Formula	Space group	Method	Mean atomic volume [A^3/atom]
Rh₄GaSi₃	Pm	DFT-r2SCAN	13.8
RuIrSb4C6O6F26	P1	r2SCAN+rVV10	15.0